Simulation summary

At the DFT-PBE level, the (11-20) surface of Ge3Si in P3m1 (8.0 Å film, hydrogen-capped) shows a film thickness t between the outermost non-hydrogen atom centers of 6.005 Å and a closest contact distance among atoms other than hydrogen of 2.414 Å. According to DFT-PBEsol, the (11-20) surface of SnSiGe2 in R3m (8.2 Å film, hydrogen-capped) has a film thickness t between the outermost non-hydrogen atom centers of 6.412 Å and a closest contact distance among atoms other than hydrogen of 2.397 Å. At the DFT-r2SCAN level, the (100) surface plane of ordered Sn0.25Si0.75 in Pmn2_1, orthorhombic (4.0 Å film, hydrogen-capped) shows a film thickness t between the outermost non-hydrogen atom centers of 2.157 Å and a closest contact distance among atoms other than hydrogen of 2.339 Å. At the DFT-r2SCAN level, the (0001) surface plane of lonsdaleite-type Sn (15.1 Å film, hydrogen-capped) shows a film thickness t between the outermost non-hydrogen atom centers of 12.26 Å and a closest contact distance among atoms other than hydrogen of 2.821 Å. At the DFT-PBEsol level, the (001) surface of diamond cubic Si in Fd-3m (16.3 Å film, hydrogen-capped) shows a film thickness t between the outermost non-hydrogen atom centers of 14.87 Å and a closest contact distance among atoms other than hydrogen of 2.338 Å. According to DFT-PBE, the (110) surface plane of BC8 Ge (7.5 Å film, hydrogen-capped) has a film thickness t between the outermost non-hydrogen atom centers of 7.120 Å and a closest contact distance among atoms other than hydrogen of 2.431 Å. According to DFT-PBE, the (110) surface of zinc-blende SiGe in F-43m (9.9 Å film, hydrogen-capped) has a film thickness t between the outermost non-hydrogen atom centers of 7.864 Å and a closest contact distance among atoms other than hydrogen of 2.409 Å. According to DFT-PBEsol, the (010) surface plane of ordered Si0.5Sn0.5 in Amm2, orthorhombic (16.9 Å film, hydrogen-capped) has a film thickness t between the outermost non-hydrogen atom centers of 16.81 Å and a closest contact distance among atoms other than hydrogen of 2.350 Å. According to DFT (LDA), the (11-20) surface plane of ordered Sn0.5Ge0.5 in R-3m, rhombohedral (8.5 Å film, hydrogen-capped) has a film thickness t between the outermost non-hydrogen atom centers of 6.729 Å and a closest contact distance among atoms other than hydrogen of 2.451 Å. At the DFT-PBEsol level, the (11-20) surface of GeSi2 in P3m1 (5.9 Å film, hydrogen-capped) shows a film thickness t between the outermost non-hydrogen atom centers of 3.895 Å and a closest contact distance among atoms other than hydrogen of 2.342 Å. At the DFT-PBE level, the (001) surface plane of ordered Ge0.8Si0.2 in C2/m, monoclinic (5.5 Å film, hydrogen-capped) shows a film thickness t between the outermost non-hydrogen atom centers of 4.619 Å and a closest contact distance among atoms other than hydrogen of 2.403 Å. According to DFT-PBE, the (110) surface plane of 3C-SiC (4.6 Å film, hydrogen-capped) has a film thickness t between the outermost non-hydrogen atom centers of 3.064 Å and a closest contact distance among atoms other than hydrogen of 1.875 Å. According to DFT-PBEsol, the (001) surface plane of ordered Sn0.25Ge0.75 in C2/m, monoclinic (21.4 Å film, hydrogen-capped) has a film thickness t between the outermost non-hydrogen atom centers of 19.54 Å and a closest contact distance among atoms other than hydrogen of 2.435 Å. At the DFT-PBE level, the (100) surface plane of Ge5Si in Imm2, orthorhombic (4.0 Å film, hydrogen-capped) shows a film thickness t between the outermost non-hydrogen atom centers of 1.961 Å and a closest contact distance among atoms other than hydrogen of 2.403 Å. According to DFT-PBE, the (100) surface plane of SnSi2Ge3 in I-4m2, tetragonal (6.1 Å film, hydrogen-capped) has a film thickness t between the outermost non-hydrogen atom centers of 4.173 Å and a closest contact distance among atoms other than hydrogen of 2.406 Å. According to DFT (LDA), the (11-20) surface plane of ordered Ge0.25Si0.75 in P3m1, trigonal (5.8 Å film, hydrogen-capped) has a film thickness t between the outermost non-hydrogen atom centers of 3.856 Å and a closest contact distance among atoms other than hydrogen of 2.329 Å.